First-principles data

crystal; symmetry; case; method; remark; result
HgP2; P-3m1; neutral V_Hg defect, supercell of 27 atoms; HSEsol; -; N(E) within ~0.4 eV of E_F 0.017 states/eV per atom
Ta2MoWIr6Co6; Imm2; -; HSE12; doubtful: the cells may be in different spin or electronic states, so their differences needn't come from the stated change; N(E) within ~0.4 eV of E_F 0.296 states/eV per atom
Sr4ZnIn; P4/mmm; neutral Sr vacancy (13-fold site), 24-atom cell; r2SCAN+D3(BJ)-ATM+SOC; -; N(E) within ~0.4 eV of E_F 0.840 states/eV per atom
LaCu6In6; C2/m; -; PBEsol; -; N(E) within ~0.4 eV of E_F 0.275 states/eV per atom
full-Heusler FeCo2Ga; -; Nb_Ga defect, 1 in every 8 substituted; r²SCAN; -; "N(E) within ~0.4 eV of E_F 0.360 states/eV per atom; spin polarization near the Fermi level 2.66 %; total spin magnetic moment of the cell 42.07 Bohr magnetons; maximum atom-resolved spin moment 3.028 Bohr magnetons"
Ti3Co2Si3; Cmcm; -; PBEsol; -; N(E) within ~0.4 eV of E_F 0.785 states/eV per atom
Sc2Ta3C4; C2/m; neutral V_Ta defect (5-fold site), supercell of 27 atoms; r2SCAN+SOC; -; N(E) within ~0.4 eV of E_F 0.294 states/eV per atom
Mn6FePt; P4/mmm; Cu substituting for Mn (next to 2 Fe, 8 Mn and 2 Pt), 1 in 24; r²SCAN; -; "N(E) within ~0.4 eV of E_F 1.237 states/eV per atom; spin polarization near the Fermi level 17.22 %; total spin magnetic moment of the cell 72.11 Bohr magnetons; maximum atom-resolved spin moment 3.206 Bohr magnetons"
AlB2-type ZrB2; -; Al_Zr defect, 1 in every 8 substituted; PBEsol+SOC; -; N(E) within ~0.4 eV of E_F 0.103 states/eV per atom
ZrMo2SiC4; P3m1; In substituting for Zr, 1 in 4; HISS; doubtful: the cell isn't fully relaxed; N(E) within ~0.4 eV of E_F 0.245 states/eV per atom
BiRu2AlO6; R3; -; r²SCAN; -; "N(E) within ~0.4 eV of E_F 0.379 states/eV per atom; spin polarization near the Fermi level -87.03 %; maximum atom-resolved spin moment 0.815 Bohr magnetons"
Ca2AgIn; Fm-3m; neutral Ag_In defect, supercell of 32 atoms; r²SCAN; -; N(E) within ~0.4 eV of E_F 0.579 states/eV per atom
V2ZnN; R-3m; neutral v_N defect, supercell of 28 atoms; WC; -; N(E) within ~0.4 eV of E_F 0.689 states/eV per atom
CuCo2Te4; I41/amd; P_Te defect, 1 in every 16 substituted; PBEsol; -; N(E) within ~0.4 eV of E_F 0.428 states/eV per atom
CaZn; Cmcm; neutral Ca interstitial, 24-atom cell; PBEsol; -; N(E) within ~0.4 eV of E_F 0.740 states/eV per atom
Zr4GaSi; I422; -; HISS; -; N(E) within ~0.4 eV of E_F 0.572 states/eV per atom